Formula, Case, Theory, Remark, Mean bond distance of the stretching bonds [Å]
hydroxylated (101) face of α-cristobalite SiO2 with 4.9 OH nm⁻² present as single silanols, "band of the Si-O stretch of O bonded to Si and Zn (one mode per cell) at the reacting site after the step O-SiMe3* + ZnEt2 → O-ZnEt* + SiMe3Et (earlier: SiMe3(NMe2) binds at O-H and loses NMe2 as HNMe2), slab model with a cell area of 1.6 nm²", PBEsol, the product may have lower forms, 1.592